Computed values

Ti2Pd3In (P-3m1, No. 164) | DFT (r2SCAN) | mean imaginary part of the interband dielectric function from 800 to 2500 nm 39
MgAu2Zn (I-4m2, No. 119) | DFT (r2SCAN) | mean imaginary part of the interband dielectric function from 800 to 2500 nm 38